[DD-RSH-CAM] zincblende carborundum, Au_i (remark: the guest may have taken a host atom's site): distance from the Au atom to its nearest neighbour, C (charge +3) = 2.06 Å, distance from the Au atom to its nearest neighbour, C (charge +2) = 2.06 Å